{"compound": "2H-AlN", "system": "O on the N site next to C on the N site (O_{N}–C_{N}), charge -1, spin 1/2, about Cs symmetry, nucleus: C with 4 Al at 1.89 to 1.90 Å, part of the defect, 3.57 Å from the atom with the most spin", "method": "DFT-HSE06", "remark": "this charge is never the stable one", "net spin within the atom's Voronoi cell [electrons]": 0.004, "spin-up minus spin-down s occupation in the atom's PAW sphere [electrons]": 0.001, "l = 1 component of the spin population in the atom's PAW sphere [electrons]": 0.001}
{"compound": "baddeleyite (O2Zr)", "system": "vanadium on the Zr site, charge -2, spin 3/2, about C1 symmetry, nucleus: Zr with 7 O at 2.03 to 2.28 Å, 3.14 Å from the atom with the most spin", "method": "r2SCAN on HSE06 geometries", "net spin within the atom's Voronoi cell [electrons]": 0.010}
{"compound": "4H-SiC", "space_group": "P63mc", "system": "As on Si's site next to B on C's site, 4H polytype, charge +1, spin 1/2, on the quasi-cubic site of C and the quasi-cubic site of Si, about C1 symmetry, nucleus: Si with 4 C at 1.88 to 1.90 Å, 4.75 Å from the atom with the most spin", "method": "PBEsol on HSE06 geometries", "remark": "probably depends on the cell's size", "net spin within the atom's Voronoi cell [electrons]": 0.011}
{"compound": "alpha-Al2O3", "space_group": "R-3c", "system": "native O interstitial next to Hf on the Al site (O_{i}–Hf_{Al}), charge 0, spin 1/2, about C1 symmetry, nucleus: Hf with 7 O at 2.00 to 2.21 Å, part of the defect, 3.8 Å from the atom with the most spin", "method": "PBEsol on HSE06 geometries", "remark": "this charge is never the stable one", "net spin within the atom's Voronoi cell [electrons]": 0.020}